First-principles data

With GGA-PBEsol, we obtain for Bi2CuO4 (I4/mmm) (remark: doubtful) a D(E) averaged from about 0.2 eV below to about 0.2 eV above EF of 0.226 states/eV per atom.